Computed values

hydroxylated α-Al2O3(1-102) (4.1 terminal OH/nm², 4.1 bridging OH/nm²), O atom (in C5H7O2; bonded to C, and to Al of the surface; accepting an H bond from O; O-C 1.28 Å, O-surface Al 1.86 Å) of reacted acetylacetone (enol) (split into C5H7O2 (on Al) and H (on O)), coverage = 0.82/nm2
functional: r2SCAN ΔSCF on r2SCAN+rVV10 geometries
remark: other products may be lower
O 1s BE (vs. E_vac of the adsorbate-free surface, one-point calibration to experiment): 536.94 eV
ΔBE(O 1s) vs. the substrate peak: 1.12 eV
initial-state term of ΔEB(O 1s) relative to the substrate line: 1.13 eV
final-state component of the O 1s CLS (referenced to the substrate line): -0.01 eV

fluorinated (-111) face of monoclinic-phase HfO2 carrying 18.3 fluorine atoms per square nanometer, O atom (bonded to O) of intact adsorbed O3, coverage = 0.76/nm2
functional: HSE06 ΔSCF on r2SCAN+rVV10 geometries
remark: its lab check passed, but had no case like this; the surface is metastable, as it has a lower form; less sure, as electrons probably drifted into a level that the hole pulls down
O 1s BE (vs. E_vac of the adsorbate-free surface, one-point calibration to experiment): 540.97 eV
ΔBE(O 1s) vs. the substrate peak: 3.02 eV

hydroxylated monoclinic ZrO2(-111), with 4.5 bridging OH per nm², surface O atom (bonded to H and Zr, and to Al of the adsorbate; 0.2 Å above the adsorbate-free surface's top heavy atom) beside intact adsorbed AlMe2Cl, coverage 0.75 per nm²
functional: PBEsol ΔSCF on r2SCAN+rVV10 geometries
remark: its lab check passed, but had no case like this; partly dissociated, with a bond stretched by over 18%; a bond of the surface opens
O 1s BE (vs. E_vac of the adsorbate-free surface, one-point calibration to experiment): 536.44 eV
ΔBE(O 1s) vs. the substrate peak: 1.61 eV

SiO2(101) (α-cristobalite, single SiOH: 4.9 nm⁻²), surface O atom (bonded to Si, and to Ge of the adsorbate; 0.1 Å above the adsorbate-free surface's top heavy atom) beside the adsorbed product of the step O-Ge(OMe)3* + Sb(SiMe3)3 → O-Ge(OMe)2(Sb(SiMe3)2)* + SiMe3(OMe) (earlier: Ge(OMe)4 binds at O-H and loses OMe as MeOH), coverage = 0.61/nm2
functional: r2SCAN ΔSCF on r2SCAN+rVV10 geometries
remark: its lab check passed, but had no case like this; the product may have lower forms; less sure, as electrons probably drifted into a level that the hole pulls down
O 1s BE (vs. E_vac of the adsorbate-free surface, one-point calibration to experiment): 537.21 eV
ΔBE(O 1s) vs. the substrate peak: -0.76 eV
final-state component of the O 1s CLS (referenced to the substrate line): -0.73 eV